compound, space group, case, theory, remark, net spin moment of the cell [μB], largest spin moment on one atom [μB]
InAl4P2As3, "Cm, No. 8", "neutral V_As center (site 3 of 3), 30-atom cell", DFT (PBEsol), doubtful, 0.320, 0.030